MnRh2Pt6 [No. 12], using the MnRh2Ni6 cell parameters
functional: HSE06
density of states within about 0.2 eV of the Fermi level: 0.566 states/eV per atom
spin polarisation near the Fermi level: 23.58 %
largest spin moment on one atom: 3.771 μB